Calculations on a neutral niobium antisite on the cobalt site (Nb_Co) in Heusler NbCo2Al in Fm-3m (32-atom supercell, elemental reference states) with DFT-r2SCAN yield an energy of formation of 2.6 eV.

With DFT-PBEsol, we obtain for a neutral zirconium antisite on the aluminum site (Zr_Al) in tetragonal ordered Zr2Ga0.5Al0.5 in P4/mcc (24-atom supercell, elemental reference states) an energy of formation of 1.5 eV.

With AM05, we obtain for a neutral hafnium vacancy defect (Vac_Hf) in orthorhombic hafnium tungsten iridium oxide Hf2WIrO8 in Cmmm (24-atom supercell, elemental reference states) (remark: doubtful: it includes the strain energy of another functional's geometry) an energy of formation of 8.1 eV.

Calculations on a neutral hydrogen vacancy defect (Vac_H) in tetragonal RbK2H2F in I4/mmm (30-atom supercell, elemental reference states) with DFT-HSE06 (remark: doubtful: it includes the strain energy of another functional's geometry) yield an energy of formation of 1.1 eV.

Calculations on a neutral strontium vacancy defect (Vac_Sr) in rhombohedral Sr-Rh-Pt compound Sr2Rh3Pt in R-3m (24-atom supercell, elemental reference states) with PET-OMAD-S (machine-learned potential) yield an energy of formation of 3.2 eV.

Calculations on a neutral iridium vacancy defect (Vac_Ir) in orthorhombic Ir-Rh compound IrRh in Pmmn (Ir-rich environment, 32 atoms per supercell) with DFT-r2SCAN yield an energy of formation of 1.9 eV.

Calculations on a neutral aluminum vacancy defect (Vac_Al) in tetragonal AgAlGeS4 in I-4 (35-atom supercell, elemental reference states) with MACE-MPA-0 (machine-learned potential) yield an energy of formation of 5.3 eV.

With DFT-HSE06, we obtain for a neutral titanium vacancy defect (Vac_Ti) in tetragonal Ti-W-Ru-Co compound TiWRu3Co3 in P4mm (32-atom supercell, elemental reference states) (remark: doubtful: it includes the strain energy of another functional's geometry) an energy of formation of 5.1 eV.